Calculated properties

intermetallic FePt6Ag (P4/mmm); r2SCAN-L (remark: doubtful: it includes the strain energy of another functional's geometry); formation energy -0.09 eV per atom
intermetallic CrPd2Rh (P4/mmm); RPA@PBEsol (remark: doubtful: it includes the strain energy of another functional's geometry); formation energy -0.06 eV per atom
Mo4Cr7NbV2Ta2 (I-42m); SevenNet-l3i5 (machine-learned potential); formation energy -0.02 eV per atom
Sn6GeSi3 (R3m); TPSS (remark: doubtful: it includes the strain energy of another functional's geometry); formation energy 0.16 eV per atom
NbZr3CN3 (Amm2); LAK (remark: doubtful: it includes the strain energy of another functional's geometry); formation energy -1.47 eV per atom
iron copper germanide (Fe2Cu3Ge) (P6_3/mmc); WC; formation energy 0.16 eV per atom
zinc manganese oxide (Zn3MnO4) (Pmmm); DFT (r2SCAN); formation energy -1.61 eV per atom
Zr3TiSe8 (Imm2); PET-OMat-S (machine-learned potential); formation energy -1.13 eV per atom
tungsten titanium molybdenum selenide (W2TiMoSe8) (P3m1); DFT (r2SCAN) (remark: doubtful: it includes the strain energy of another functional's geometry); formation energy -0.76 eV per atom
Al4In2N3As3 (P3m1); hybrid DFT (HSE06) (remark: doubtful: it includes the strain energy of another functional's geometry); formation energy -0.35 eV per atom
mercury sulfide (P6_3/mmc); hybrid DFT (HSE06) (remark: doubtful: it includes the strain energy of another functional's geometry); formation energy -0.15 eV per atom; vs lab value: HgS (phase not stated): formation enthalpy = -58.2 kJ/mol (298 K)
tantalum zinc carbide (Ta2ZnC) (R-3m); TM; formation energy -0.42 eV per atom
intermetallic Mg2ZrAu (I4/mmm); DFT (r2SCAN); formation energy -0.33 eV per atom
MgTiN2 (P3m1); PET-OMat-S (machine-learned potential); formation energy -1.23 eV per atom
NbHfS3Te (P3m1); DFT (r2SCAN) (remark: doubtful: it includes the strain energy of another functional's geometry); formation energy -1.20 eV per atom
MgHg2Zn2S5 (C2221); PET-OMat-S (machine-learned potential); formation energy -0.64 eV per atom